## substitutional W on the In site near the amorphous Al2O3/bixbyite In2O3(001) interface, 3.7 Å deep in bixbyite-phase In2O3, relative to interface 1
HISS results
remark: one site in one model; shallow levels aren't counted
thermodynamically stable charge state q at E_F = E_v of bixbyite In2O3: 3 e
most stable charge state for E_F at the bixbyite In2O3 CBM: 2 e